Calculated properties

| crystal | case | theory | remark | lower bound on log10 of the ratio of uptake rates, Pt(111) to HfO2, at 150 °C | lower bound on log10 of the ratio of uptake rates, Pt(111) to HfO2, at 250 °C | upper limit of log10 of the uptake rate on Pt(111) over that on HfO2 at 150 °C | upper limit of log10 of the uptake rate on Pt(111) over that on HfO2 at 250 °C |
|---|---|---|---|---|---|---|---|
| bare Pt(111) versus amorphous HfO2 with 6.7 OH per nm² | initial uptake of tetrakis(dimethylamido)hafnium after the inhibitor acetylacetone (enol) (100 Pa; a layer with a one-molecule gap in each cell wherever it stays), precursor at 10 Pa | transition-state theory on rev-vdW-DF2//r²SCAN+rVV10 (no better than guessing on published processes) | this method missed its lab check on sticking probabilities; first steps on ideal surfaces, not a film's selectivity; one patch of a glass that a learned potential made; the limits are for a further step that takes 1 s or no time; this approach missed its lab check on selectivity; uptake on HfO2 is rough; uptake on Pt(111) may be too high | 8.9 | 7.3 | 18.4 | 15.0 |